Simulation summary

formula  symmetry  case  method  lattice constant a [Å]  lattice constant c [Å]  density [g/cm³]  mean distance to the nearest neighbour [Å]  shortest distance from Mo to its first shell of neighbours [Å]  longest distance from Mo to its first shell of neighbours [Å]
V2MoAl  P42/mmc  -1.5% uniaxial strain along [110]  DFT (r2SCAN)  4.796  4.938  6.576  2.472  2.469  2.991